DFT results

DD-PBE0 on HSE06 geometries run on alpha-quartz SiO₂, aluminum–carbon complex (Al(Si)–C(Si)), charge +1, spin 1, about C1 symmetry, nucleus: Si with 4 O at 1.60 to 1.66 Å, 1.66 Å from the atom with the most spin (remark: the isotropic part lacks core polarization) finished: isotropic ²⁹Si hyperfine coupling a = 19.5 MHz, axial ²⁹Si hyperfine coupling b (A∥ = a + 2b) = -0.33 MHz